Computed values

third saddle point along the reaction coordinate for Si–O cleavage by HF2⁻ in water (SiO2 modeled as a Si(OH)3-OSi(OH)3 cluster), 3 further explicit waters, etchant at 1 mol/L, associative path; at this point: Si-O breaks by B3LYP-D4/C-PCM => distance between the central Si and the leaving O 2.283 Å, absolute value of the imaginary frequency 117 cm-1
the first transition state in the aqueous cleavage of the Si-O bond of Si(C2H5)(OH)2-OSiH3 (a cluster model of a low-k film or a silane's monolayer) by H3PO4, 3 further explicit waters, etchant at 1 mol/L, associative path; at this point: Si-O forms and H transfer by B3LYP-D4/C-PCM => distance between the central Si and the leaving O 1.632 Å, absolute value of the imaginary frequency 118 cm-1, d(Si–O) of the forming bond 2.352 Å, angle between the forming bond and the leaving-group bond 82 deg
the first transition state in the aqueous cleavage of the Si-O bond of SiH2(OH)-OSiH3 (a cluster model of hydrogen silsesquioxane) by acid hydrolysis with H3O⁺, 3 further explicit waters, etchant at 1 mol/L, associative path; at this point: Si-O forms and H transfer by B3LYP-D4/C-PCM => distance between the central Si and the leaving O 1.834 Å, absolute value of the imaginary frequency 305 cm-1, d(Si–O) of the forming bond 1.985 Å, angle between the forming bond and the leaving-group bond 175 deg
the first transition state in the aqueous cleavage of the Si-O bond of SiF2-O in the ring SiF2O(SiH2O)4 (a cluster model of SiO2) by HF2⁻, 3 further explicit waters, etchant at 1 mol/L, associative path; at this point: Si-F forms by B3LYP-D4/C-PCM => distance between the central Si and the leaving O 1.612 Å, absolute value of the imaginary frequency 181 cm-1, d(Si–F) of the forming bond 2.272 Å, angle between the forming bond and the leaving-group bond 82 deg